HSE06 ΔSCF on r²SCAN+rVV10 geometries predicts that a C atom (in C3H7O; bonded to 3 H and C; one of 2 alike) of the adsorbed product of the step Ti(OiPr)4 → Ti(OiPr)3* + OiPr* on clean monoclinic HfO2(-111) slab (0.76 nm⁻² coverage) (remark: its lab check passed, but had no case like this; the product may have lower forms) has a C 1s binding energy (referenced to the vacuum level of the adsorbate-free surface, calibrated to one measured line) of 289.55 eV.